DFT results

crystal & symmetry & case & functional & result \\
\hline
tetragonal Hf4 Mg2 N8 Nb1 Ti1 & I4/mmm & hydrogen interstitial & r²SCAN & H binding energy (one added atom) -1.74 eV; excess volume of the cell with one added H atom over the pristine cell 3.3 Å3; ΔM$_{tot}$ of the cell on adding one H atom 0.00 μB \\
AgZn2GaTe4 & I-42m & - & r²SCAN & net spin moment 0.00 μB per atom \\